Formula, Case, Functional, Remark, Shortest In–P bond length [Å], Largest bond length d(In–P) [Å], Indium–chlorine bond distance to the adsorbate [Å]
bare InP(110), "surface In atom (bonded to 3 P, and to Cl of the adsorbate; 0.3 Å below the adsorbate-free surface's top heavy atom) beside reacted Si2Cl6 (split into Cl5Si2 (on P) and Cl (on In)), coverage 0.68 per nm²", r2SCAN+rVV10, other products may be lower, 2.51, 2.66, 2.39